First-principles data

| crystal | symmetry | case | method | remark | result | experiment |
|---|---|---|---|---|---|---|
| lacunar spinel AlMo<sub>4</sub>S<sub>8</sub> | F-43m | - | DFT (PBEsol) | doubtful: the average over energy may be far from the value at the Fermi level itself, and can even change the other way | density of states within about 0.4 eV of the Fermi level 0.368 states/eV per atom; spin polarisation near the Fermi level -11.74 % | - |
| Ti2V2CN | C2/m | +1% biaxial strain in the (001) plane | r2SCAN meta-GGA | - | density of states within about 0.4 eV of the Fermi level 0.615 states/eV per atom; energy relative to the unstrained cell 3.318 meV/atom; mean in-plane stress, positive in tension 4.592 GPa | - |
| ThCoGa4 | Cmcm | -4.5% uniaxial strain along [001], other dimensions held | r2SCAN+SOC | - | density of states within about 0.4 eV of the Fermi level 0.373 states/eV per atom; energy relative to the unstrained cell 21.41 meV/atom; uniaxial stress, positive in tension -9.204 GPa | - |
| NiPdRh<sub>4</sub>S<sub>8</sub> | F-43m | - | DFT (PBEsol) | - | density of states within about 0.4 eV of the Fermi level 0.619 states/eV per atom | - |
| HfN<sub>2</sub>Nb | Imma | - | SCAN | - | density of states within about 0.4 eV of the Fermi level 0.367 states/eV per atom | - |
| elemental iron (Fe) | I4/mmm | uniaxial strain ∥ [100]: +0.8% | DFT (PBEsol) | - | density of states within about 0.4 eV of the Fermi level 1.345 states/eV per atom; largest spin moment on one atom 1.569 μB | unstrained Fe (fcc, Fm-3m): ordered moment = 0.7 μB (for Fe, metastable fcc phase) |
| As<sub>4</sub>Ge<sub>3</sub> | Fd-3m | - | DFT (PBEsol) | - | density of states within about 0.4 eV of the Fermi level 0.576 states/eV per atom | - |
| MgP<sub>4</sub>Rh<sub>6</sub> | P-6m2 | (0001) in-plane biaxial strain of +1% | DFT (PBEsol) | - | density of states within about 0.4 eV of the Fermi level 0.442 states/eV per atom; energy relative to the unstrained cell 2.417 meV/atom; mean in-plane stress, positive in tension 2.885 GPa | - |
| Ta2TiCo9 | P-3m1 | +2.4% uniaxial strain along [0001], other dimensions held | DFT (PBE) | - | density of states within about 0.4 eV of the Fermi level 1.246 states/eV per atom; uniaxial stress, positive in tension 10.15 GPa | - |
| CuInO | Cmme | - | DFT (PBEsol) | - | density of states within about 0.4 eV of the Fermi level 0.168 states/eV per atom | - |
| Ge4S5Se2Te | Cm | - | DFT (PBEsol) | - | density of states within about 0.4 eV of the Fermi level 0.290 states/eV per atom | - |
| La<sub>4</sub>Sb<sub>3</sub> | I-43d | uniaxial strain ∥ [111]: -2.4% | PW91 | - | density of states within about 0.4 eV of the Fermi level 0.883 states/eV per atom | - |
| Mg14CuCoO16 | P4/mmm | - | DFT (PBEsol) | doubtful | density of states within about 0.4 eV of the Fermi level 0.215 states/eV per atom; spin polarisation near the Fermi level -46.27 %; largest spin moment on one atom 2.341 μB | - |
| filled skutterudite Fe<sub>4</sub>LaSb<sub>12</sub> | - | - | TPSS | - | density of states within about 0.4 eV of the Fermi level 0.327 states/eV per atom; spin polarisation near the Fermi level -51.19 %; largest spin moment on one atom 0.345 μB | - |
| BaCo2AsPO8 | R3 | - | DFT (PBE) | doubtful | density of states within about 0.4 eV of the Fermi level 0.327 states/eV per atom; spin polarisation near the Fermi level -99.59 % | - |
| tantalum(IV) carbide (TaC) | P6<sub>3</sub>mc | - | WC | - | density of states within about 0.4 eV of the Fermi level 0.424 states/eV per atom | - |
| NbS<sub>7</sub>SeW<sub>3</sub> | Cm | +2% axial strain along [100] at fixed cross-section | PBE+D3(BJ) | - | density of states within about 0.4 eV of the Fermi level 0.240 states/eV per atom; energy relative to the unstrained cell 1.163 meV/atom; uniaxial stress, positive in tension 1.184 GPa | - |
| Al<sub>2</sub>Cu<sub>6</sub>Nb<sub>3</sub>Ti | P-3m1 | in the TiNb<sub>3</sub>Ru<sub>6</sub>Al<sub>2</sub> lattice | DFT (PBEsol) | - | density of states within about 0.4 eV of the Fermi level 0.750 states/eV per atom | - |
| ordered NbTi<sub>3</sub>Si<sub>3.5</sub>Ge<sub>0.5</sub> | Pmmm | P = 6 GPa | DFT (PBEsol) | - | density of states within about 0.4 eV of the Fermi level 0.570 states/eV per atom | - |
| Fe2PCl | P4mm | on the lattice of Mn2PCl | r2SCAN meta-GGA | - | density of states within about 0.4 eV of the Fermi level 1.028 states/eV per atom; largest spin moment on one atom 2.739 μB | - |
| V3Hf2Ta3C8 | Pm | +3% biaxial strain in the (100) plane | DFT (PBE) | - | density of states within about 0.4 eV of the Fermi level 0.493 states/eV per atom; mean in-plane stress, positive in tension 16.39 GPa | - |
| Mo₃ReS₈ | Pmm2 | uniaxial strain ∥ [100]: +1.5% | GFN1-xTB (tight binding) | doubtful: it relaxed to a cell whose proportions differ from the given one's by over 8% | density of states within about 0.4 eV of the Fermi level 0.225 states/eV per atom; energy relative to the unstrained cell 1.456 meV/atom; uniaxial stress, positive in tension 1.660 GPa | - |
| Ag3Cu3Sn2 | Pm | - | r2SCAN+D3(BJ) | - | density of states within about 0.4 eV of the Fermi level 0.250 states/eV per atom | - |
| Ta6WSi7 | C2/m | - | DFT-LDA | - | density of states within about 0.4 eV of the Fermi level 0.369 states/eV per atom | - |